Calculated properties

| Formula | Space group | Method | Bulk modulus [GPa] |
|---|---|---|---|
| Mn3O8Re | P-3m1, #164 | DFT (r2SCAN) | 133 |
| Ba6Hf4IrO36Ta7Tl6 | P-3m1, #164 | DFT (r2SCAN) | 186 |
| BBe4N8PSi2 | P1, #1 | DFT (r2SCAN) | 248 |
| Mg3O4V | Cmm2, #35 | DFT (r2SCAN) | 172 |
| As2AuIn3Te2 | P-42m, #111 | DFT (r2SCAN) | 30 |
| As8CdGa6Ge | F-43m, #216 | DFT-LDA | 69 |
| CaFe2NaTe4 | P2/m, #10 | DFT (r2SCAN) | 44 |
| HIrO2 | Pmn21, #31 | r2SCAN+rVV10 | 244 |
| K8Nb3O24Ru4Sb | Pm-3m, #221 | DFT (r2SCAN) | 188 |
| LaYCo2C2 | P-4m2 | DFT (r2SCAN) | 123 |
| H6LaY2 | I4/mmm, #139 | DFT (r2SCAN) | 77 |
| CoO4S | Cmcm, #63 | r2SCAN+U | 82 |